gaseous ZnC10H23NO in the saturated vapor over solid Zn2(C8H18NO)2(Et)2 (C8H18NO has SMILES CC(CN(C)C)C(C)(C)[O-]), P21/c phase, molecular solid, 2 formula units in each primitive cell by r2SCAN-D4//rev-vdW-DF2 (remark: the same calculation in rev-vdW-DF2 missed its lab check on differences between like compounds; melting and decomposition are ignored; this method overstates metal-organics' vapor pressures, on average over tenfold) => gas-phase mole fraction at the 1 Torr saturation temperature 8.4e-06